| Compound | Case | Functional | d(Al–Si) at the TS (bond formed) [angstrom] | d(Cl–C) at the TS (bond formed) [angstrom] | d(Al–Cl) at the TS (bond cleaved) [angstrom] | Lower-bound estimate of the transition structure's imaginary frequency [1/cm] |
|---|---|---|---|---|---|---|
| otherwise hydrogen-covered (000-1) face of 4H-SiC with bilayer steps | reaction AlCl3(g) → AlCl2* + Cl* (dissociative adsorption; AlCl2 goes to the Si atom and Cl to the C atom) at an atom of a step's edge and a top atom bonded to it (bare Si and bare C), 2.62 nm² surface cell | r2SCAN+rVV10 | 2.53 | 2.83 | 2.21 | 213 |